DFT results

Calculations on orthorhombic iron disilicide (at a temperature of 300 K) with DFT (r2SCAN) yield a frequency ω at which the normalized cumulative κ_L of 100 nm grains reaches 50% of 169 cm⁻¹ and a frequency ω at which the normalized cumulative κ_L of 100 nm grains reaches 90% of 326 cm⁻¹. With DFT (r2SCAN), we obtain for BaRhF5 [P212121] (at 300 K) a cubic anharmonic force as a percentage of the harmonic force at classical thermal displacements of 19, a four-phonon scattering as a percentage of all scattering of heat-carrying phonons of 11 and a coherence contribution to lattice thermal conductivity in percent of 23. With DFT (r2SCAN), we obtain for molybdenum trioxide [P6₃] (remark: signs depend on the cell's orientation) an ionic contribution to the Pockels coefficient r33 of -17.3 pm/V, an ionic contribution to the Pockels coefficient r51 of -9.73 pm/V, an ionic contribution to the Pockels coefficient r13 of -7.69 pm/V and an ionic contribution to the Pockels coefficient r41 of -0.94 pm/V. With DFT (r2SCAN), we obtain for YMgCrS₄ [Imma] (at a temperature of 300 K) an a-axis κ_ph within one 100 nm crystallite of 4.5 W m-1 K-1, a κ_L ∥ b (within one 100 nm grain) of 5.0 W m-1 K-1 and a lattice thermal conductivity along the c axis within a single 100 nm grain of 3.6 W m-1 K-1. With r2SCAN+rVV10, we obtain for In₂GeSe [I-42d] (at a temperature of 600 K) a frequency at 50% cumulative lattice thermal conductivity of 29 cm⁻¹ and a frequency at 90% cumulative lattice thermal conductivity of 79 cm⁻¹. Calculations on Cu₂ZnGeTeS₃ [Cm] (at a temperature of 300 K) with DFT (r2SCAN) yield a frequency at 50% cumulative lattice thermal conductivity of 36 cm⁻¹ and a frequency at 90% cumulative lattice thermal conductivity of 62 cm⁻¹. With DFT (r2SCAN), we obtain for barium hexafluoroplatinate [R-3] (remark: without LO-TO splitting) a highest phonon wavenumber at q = 0 (without LO–TO splitting) of 598 cm⁻¹. Calculations on BiInIrO₆ [P-31c] (at a temperature of 300 K) with DFT (r2SCAN) yield an a-axis κ_ph within one 100 nm crystallite of 1.6 W m-1 K-1, a κ_L ∥ b (within one 100 nm grain) of 1.6 W m-1 K-1 and a lattice thermal conductivity along the c axis within a single 100 nm grain of 1.7 W m-1 K-1.